Formula	Symmetry	Theory	Result
half-Heusler TaCoSb	-	r2SCAN meta-GGA	magnetic moment 0.00 μ_B/atom
NaSnAs	P6_3mc	PBEsol, Reuss's bound at 300 K	Reuss lower bound on the bulk modulus at T = 300 K from GGA-PBEsol 26 GPa
NaSbBr2F2	P-1	r2SCAN meta-GGA	atomic volume 22.5 Å3/atom
LiBe2Zn2P3	R-3m	r2SCAN meta-GGA	crystallographic density Dx 3.30 g/cm^3; energy of cohesion 3.19 eV per atom